{"formula": "PtZnSn", "sg": "F-43m, no. 216", "xc": "r2SCAN+rVV10", "density [g/cm^3]": 10.88, "formation energy with respect to competing phases [meV/atom]": 19, "cohesive energy of the solid [eV per atom]": 4.24, "DOS(EF) [per eV per atom]": 0.36}
{"formula": "Li2PbBi", "sg": "I4/mmm, no. 139", "case": "treated as non-magnetic", "xc": "r2SCAN+rVV10", "density [g/cm^3]": 7.75, "cohesive energy of the solid [eV per atom]": 2.59, "DOS(EF) [per eV per atom]": 0.191}
{"formula": "LiBCl4", "sg": "I-4, no. 82", "xc": "r2SCAN+rVV10", "density [g/cm^3]": 2.00, "formation energy with respect to competing phases [meV/atom]": 31, "cohesive energy of the solid [eV per atom]": 3.65}
{"formula": "Ti3O5", "sg": "Immm, no. 71", "experimental value": "Ti3O5 (high-temperature monoclinic (anosovite-like), C2/m): density 4.11 g/cm³ (298 K, X-ray density, metastable at room temperature); Ti3O5 (monoclinic, C2/m): cohesive energy 6.5978 eV per atom (0 K)", "xc": "r2SCAN+rVV10", "density [g/cm^3]": 4.37, "cohesive energy of the solid [eV per atom]": 6.83, "DOS(EF) [per eV per atom]": 0.165}
{"formula": "Hg3(BO3)F", "sg": "R3m", "xc": "r2SCAN+rVV10", "density [g/cm^3]": 10.39, "cohesive energy of the solid [eV per atom]": 3.50}
{"formula": "LaAgZnAsP", "sg": "P3m1, no. 156", "xc": "DFT-r2SCAN", "density [g/cm^3]": 6.35, "formation energy with respect to competing phases [meV/atom]": 18, "cohesive energy of the solid [eV per atom]": 3.75}
{"formula": "SrRhSi", "sg": "P4/nmm, no. 129", "xc": "DFT-r2SCAN", "density [g/cm^3]": 4.89, "formation energy with respect to competing phases [meV/atom]": -28, "cohesive energy of the solid [eV per atom]": 4.81, "DOS(EF) [per eV per atom]": 0.43}
{"formula": "NaNbS3", "sg": "Pna21", "xc": "r2SCAN+rVV10", "density [g/cm^3]": 3.45, "cohesive energy of the solid [eV per atom]": 4.54}